Calculated properties

GaInO$_4$Zn [R3m, No. 160], zirconium substitutional on zinc (ZrZn), ordered model, charge +2, no free-carrier scattering, 1e20 defects/cm³, 300 K, relaxation-time approximation; PBEsol (partly with r²SCAN force constants) + T-matrix and Boltzmann transport (remark: the same calculation in r2SCAN missed its lab check on dopants that give free carriers; the defect's scattering is probably a little low; the real, disordered material conducts heat much less well); MFP below which phonons contribute 50% of the lattice thermal conductivity: 200 nm